InGaZnO₄ (amorphous, low density, 5.53 g/cm³), In atom (neighbours O at 2.14, 2.14, 2.19, 2.31 and 2.38 Å; H at 1.81 Å; nearest metal Zn at 3.17 Å; 1.81 Å from the defect) at interstitial H (charge -1; as H on metal; nearest metals In at 1.8 Å, In at 2.0 Å, In at 3.3 Å, Zn at 3.4 Å and Ga at 3.4 Å) by LAK on r²SCAN geometries (remark: such values missed their lab check, which had only other elements; a learned potential made the glass; usually not the lowest form at this charge) -> ¹¹⁵In quadrupole coupling C_Q (eQV_zz/h) -156 MHz, asymmetry parameter of the nuclear quadrupole interaction 0.28